When TiVRu2 (Fm-3m) is calculated with PBE, the energy of mixing from VRu and TiRu in the Pm-3m structure is 17.81 meV/atom.